At the LAK on r2SCAN geometries level, a Zn atom (neighbours O at 1.86, 1.92 and 1.95 Å; nearest metal Zn at 2.73 Å; 2.51 Å from the defect) at an O vacancy (charge +2; the missing O was bonded to 4 Zn; nearest metals Zn at 2.1 Å, Zn at 2.4 Å, Zn at 2.5 Å, Zn at 2.9 Å and Ga at 3.0 Å) in amorphous gallium-zinc oxide (1:2 Ga:Zn) (remark: such values missed their lab check; a learned potential made the glass; includes a lasting rearrangement of the glass) shows a ⁶⁷Zn NQCC (C_Q) of 48.3 MHz and an EFG asymmetry parameter η of 0.43.